Simulation summary

We ran DFT-LDA on CoCuGe2Mn2 (P-6m2, No. 187) and found that its net spin moment is 1.0 μB/atom. When a nanosheet of GaInSe2 is calculated with HSE (remark: doubtful), the electron affinity (EA) is 4.1 eV. When As2BiCo2Pd2Sb (Pmm2, No. 25) ((1,1) superlattice) is calculated with r²SCAN, the mean separation ⟨d⟩ between bismuth and its 6 closest neighbors is 2.694 Å. We ran rSCAN on Pb2SSe2Sn2Te (P4/mmm, No. 123) ((1,1) superlattice) (remark: doubtful: it includes the strain energy of another functional's geometry) and found that its heat of formation is -0.4 eV atom⁻¹.